PBE run on Mn [Fm-3m], at 6 GPa (remark: doubtful) finished: a-axis lattice constant = 3.485 Å, calculated density = 8.623 g cm⁻³, mean NN distance = 2.464 Å, shortest Mn nearest-neighbour distance = 2.464 Å, distance from manganese to the furthest atom in its first coordination sphere = 2.464 Å, relative volume change = -1.996 % [measured: Mn (α, A12, I-43m) at ambient pressure: density = 7.43 g/cm³ (293 K)]
PET-OMAD-S (machine-learned potential) run on Al₈P₇As [Cm], (010) in-plane biaxial strain of +2% finished: atomic volume = 21.9 Å³ per atom
r²SCAN run on CaPbHf₂O₆ [Amm2], at 10 gigapascals finished: distance from hafnium to the furthest atom in its first coordination sphere = 2.090 Å, relative volume change = -5.934 %
PBE+D3(BJ) run on Al₂SeS [R3m] (remark: doubtful) finished: atomic volume = 23.0 Å³ per atom